Simulation summary

At the DFT (r2SCAN) level, an I atom occupying a Se lattice site (ISe) (next to 4 Zn) in HgZn$_{2}$SeTe$_{2}$ (#156) (substitution level 1/6) shows an energy of substitution of 1.08 eV.
At the DFT (r2SCAN) level, a Cu atom occupying a Ge lattice site (CuGe) in thortveitite-type scandium pyrogermanate (substitution level 1/8) shows an energy of substitution of 6.26 eV.
At the HSE06+D3(BJ) level, a Zr atom occupying a Hf lattice site (ZrHf) in hafnium trisulfide (#11) (substitution level 1/12) (remark: doubtful: it includes the strain energy of another functional's geometry) shows an energy of substitution of -0.13 eV.
According to DFT (PBEsol), Hg substituting for Ga in Ti4GaC2S (P-6m2) (1 in 4) has an energy of substitution of 0.70 eV.
According to SevenNet-l3i5 (machine-learned potential), a Ga atom occupying a Si lattice site (GaSi) (site 3 of 6) in GeSi$_{3}$C (#160) (substitution level 1/18) has an energy of substitution of 0.27 eV.
According to DFT (r2SCAN), a Si atom occupying a C lattice site (SiC) (next to 2 Ta and 4 Ti) in Ti$_{5}$Ta$_{3}$C$_{4}$ (#8) (substitution level 1/8) has an energy of substitution of 3.55 eV.
At the PET-OMat-S+D3(BJ) (machine-learned potential) level, an As atom occupying a S lattice site (AsS) (site 2 of 3) in Mg$_{2}$Cd$_{3}$S$_{3}$Te$_{2}$ (#8) (substitution level 1/9) shows an energy of substitution of 1.90 eV.
According to r2SCAN+rVV10, a substitutional As atom (AsSi) in silicon (#206) (substitution level 1/64) has an energy of substitution of 0.34 eV.
According to DFT (r2SCAN), a Zn atom occupying a Ga lattice site (ZnGa) (site 2 of 3) in Mg$_{2}$CuGa$_{8}$ (#65) (substitution level 1/24) has an energy of substitution of -0.05 eV.
According to BEEF-vdW, a Si atom occupying a C lattice site (Si$_{C}$) (site 2 of 3) in Ti$_{4}$VAl$_{2}$C$_{3}$ (#160) (substitution level 1/12) (remark: doubtful: it includes the strain energy of another functional's geometry) has an energy of substitution of 3.76 eV.
According to GAM, I substituting for Te (site 2 of 2) in Y3SnTe2 (C2/c) (1 in 12) (remark: doubtful: it includes the strain energy of another functional's geometry) has an energy of substitution of 0.82 eV.
At the DFT (PBEsol) level, Y substituting for Ba in BaSr2SnN (P2/m) (1 in 6) shows an energy of substitution of -1.67 eV.
According to AM05, a Na atom occupying a Mg lattice site (NaMg) in huanzalaite (magnesium tungstate) (substitution level 1/4) (remark: doubtful: it includes the strain energy of another functional's geometry) has an energy of substitution of 4.28 eV.
According to hybrid DFT (HSE06), a Rh atom occupying a Sb lattice site (RhSb) in famatinite-type Cu$_{3}$SbSe$_{4}$ (substitution level 1/4) has an energy of substitution of 0.70 eV.
At the optB88-vdW level, As substituting for Se (next to 3 Pt) in HfPtS2Se2 (P3m1) (1 in 8) (remark: doubtful: it includes the strain energy of another functional's geometry) shows an energy of substitution of 0.85 eV.
According to DFT (r2SCAN), a Sb atom occupying a Si lattice site (SbSi) (next to 5 Si, 4 Ta and 1 W) in TaWSi$_{4}$ (#12) (substitution level 1/24) has an energy of substitution of 1.74 eV.
According to hybrid DFT (HSE06), a Ta atom occupying a Hf lattice site (TaHf) in Hf$_{2}$TiNbSi$_{8}$ (#21) (substitution level 1/8) has an energy of substitution of -0.09 eV.
At the DFT (PBEsol) level, a Fe atom occupying a Ni lattice site (FeNi) in Ru$_{4}$NiAl$_{5}$ (#123) (substitution level 1/4) shows an energy of substitution of 0.84 eV.
According to hybrid DFT (HSE06), an Y atom occupying a Ba lattice site (YBa) in laurionite-type BaHOI (substitution level 1/8) (remark: doubtful: it includes the strain energy of another functional's geometry) has an energy of substitution of 1.71 eV.
According to DFT (LDA), an As atom occupying a P lattice site (AsP) in BaSrPd$_{2}$P$_{2}$ (#164) (substitution level 1/8) (remark: doubtful: it includes the strain energy of another functional's geometry) has an energy of substitution of 0.21 eV.
At the SevenNet-l3i5 (machine-learned potential) level, Hf substituting for Ca in cubic CaSiO3 perovskite (Pm-3m) (1 in 8) (remark: doubtful: the cell's symmetry or starting geometry may have kept it from a lower structure) shows an energy of substitution of 3.87 eV.
At the MACE-MPA-0+D3(BJ) (machine-learned potential) level, a Hf atom occupying a Cu lattice site (HfCu) in stannite-type copper zinc germanium selenide (substitution level 1/8) shows an energy of substitution of -0.43 eV.
At the DFT (PBEsol) level, a B atom occupying a N lattice site (BN) (next to 3 Hf, 2 Ti and 1 Zr) in Hf$_{5}$ZrTi$_{2}$N$_{4}$ (#1) (substitution level 1/12) shows an energy of substitution of 2.83 eV.
At the r2SCAN+SOC level, Ge substituting for In (next to 2 As, 1 P and 1 Sb) in In8PAs6Sb (Fmm2) (1 in 16) (remark: doubtful: it includes the strain energy of another functional's geometry) shows an energy of substitution of 1.31 eV.